With optB88-vdW, we obtain for Cu2GaBSe4 (space group I-4) (remark: doubtful: it includes the strain energy of another functional's geometry) an E_mix (ref. CuGaSe2 and CuBSe2, both I-42d) of 5.837 meV/atom.